First-principles data

At the DD-PBE0 on HSE06 geometries level, the Cu-N pair (Cu$_\text{Zn}$–N$_\text{O}$) in ZnO (charge +2, spin 1, about Cs symmetry, nucleus: Zn with 4 O at 1.92 to 2.11 Å, 2.72 Å from the atom with the most spin, mean of 2 alike) (remark: the isotropic part lacks core polarization) shows a ⁶⁷Zn Fermi contact parameter a of 2.48 MHz and an axial hyperfine parameter b(⁶⁷Zn) (where A∥ = a + 2b) of 0.65 MHz. According to r2SCAN on HSE06 geometries, interstitial O (O$_\text{i}$) in InGaZnO$_{4}$ (P2/m, No. 10) (Ga and Zn ordered in rows, charge -1, spin 1/2, about Cs symmetry, nucleus: Zn with 5 O at 1.96 to 2.15 Å, 1.96 Å from the atom with the most spin, mean of 2 alike) (remark: this charge is never the stable one; the state is in doubt; the isotropic part lacks core polarization) has a ⁶⁷Zn Fermi contact parameter a of -20.3 MHz and an axial hyperfine parameter b(⁶⁷Zn) (where A∥ = a + 2b) of 0.66 MHz.